Computed values

## Ir(111) with a quarter monolayer of O adsorbed at fcc hollows in a (2×2) pattern, O atom (bonded to 3 Ir of the surface) of adsorbed atomic O, surface concentration Γ = 0.98 nm⁻²
r²SCAN+rVV10 results
shortest bond length O-Ir (to the surface): 2.01 Å
longest bond length O-Ir (to the surface): 2.04 Å
height above the adsorbate-free surface's top heavy atom: 0.1 Å